LDA run on AlSb(110) slab (F-43m), 10.8 Å film finished: surface formation energy = 0.7 J/m²
PBEsol run on WSiC2 (P63mc), neutral Si-on-C antisite (4-fold site), 32-atom cell finished: mean density of states in a window of roughly ±0.4 eV centred on EF = 0.389 states/eV per atom
HSE06 run on Sr2RuSnO6 (I4/m) (remark: not the ground state) finished: highest spin magnetic moment among all atomic sites = 1.211 μB
RPBE run on TiRe, (010)-oriented film, about 9 Å thick ({110} on the underlying cubic axes) finished: mean density of states in a window of roughly ±0.2 eV centred on EF = 1.227 states/eV per atom
PBEsol run on Al2CO (P-6m2), neutral vacancy on the oxygen sublattice, 32-atom cell, from the pure elements finished: formation enthalpy = 5.6 eV
PBE run on MgSn2O3(010) slab (P2_1/m), 8.0 Å film finished: conduction band minimum below the vacuum level = 3.2 eV
PBEsol run on SnSiO4 (Cmmm) finished: a = 6.276 angstrom, length of lattice vector b = 6.437 angstrom, lattice parameter c = 2.956 angstrom, mass per unit volume = 5.862 g cm⁻³, mean distance to the closest neighbouring atom = 1.839 angstrom, mean Si–neighbor distance (6 nearest neighbors) = 1.831 angstrom
PBE run on Ga2BP3 (Pm) finished: mean Ga–neighbor distance (4 nearest neighbors) = 2.339 angstrom
PBE run on La3YAl4O12 (Im-3m) finished: calculated VBM–CBM gap = 3.4 eV
PBEsol run on Pb3ZrTi2O9 (Pmm2) finished: a = 3.958 angstrom, length of lattice vector b = 11.77 angstrom, lattice parameter c = 4.279 angstrom
PET-OMat-S+D3(BJ) (machine-learned potential) run on ScTaS6 (Pm), neutral Sc vacancy, 32-atom cell, from the pure elements finished: formation enthalpy = 6.5 eV
PBE run on Hf2VRh(110) slab (P4/mmm), 6.8 Å film finished: calculated VBM–CBM gap = 0.0 eV
rev-vdW-DF2 run on WMoSeTe3 (P3m1) finished: calculated largest gap near EF = 0.621 eV, calculated HOMO-LUMO gap = 0.621 eV
PBEsol run on InAlO3 (R32) (remark: doubtful) finished: hole conductivity effective mass (directional harmonic mean) = 1.814 m0
PBE run on Ni2GeSi (P2_1/m) finished: mean atomic volume = 13 Å^3/atom
WC run on TaReSi4(100) slab (C2/m), 7.9 Å film finished: mean density of states in a window of roughly ±0.2 eV centred on EF = 0.572 states/eV per atom
LDA run on GeSi2N4 (Imma), C substituting for N (next to 1 Ge and 3 Si), 1 in 16 finished: net spin magnetization integrated over the cell = 1 μB, highest spin magnetic moment among all atomic sites = 0.178 μB
PBE run on AgCrS2(11-20) slab (R3m), 5.2 Å film finished: net spin moment = 0.8 Bohr magnetons per atom
LDA run on Re3Co (P63/mmc), (10-10) surface, 4.6 Å film finished: mean density of states in a window of roughly ±0.2 eV centred on EF = 1.109 states/eV per atom
r²SCAN run on ZrN (P6_3/mmc), neutral vacancy on the nitrogen sublattice, 36-atom cell finished: average outward displacement of the defect's nearest neighbors = 0.038 angstrom, displacement d_max of the most displaced host atom = 0.082 angstrom
r2SCAN+rVV10 run on L10 PdNi (P4/mmm), (110) surface, 5.6 Å film (remark: doubtful: it includes the strain energy of another functional's geometry) finished: surface formation energy = 2.3 J/m²
HSE06@PBE run on LiAgF4(001) slab (P2_1/c), 8.1 Å film finished: calculated lowest direct bandgap = 3.261 eV
PBE run on hcp Cu(0001) slab (P6_3/mmc), 10.3 Å film finished: vacuum work function = 4.8 eV [lab value: Cu (Fm-3m): work function 4.6 eV (approximate value)]
PBE run on As3Sb3Se4Te5, two-dimensional (2D) nanosheet (remark: doubtful) finished: ionization energy = 4.7 eV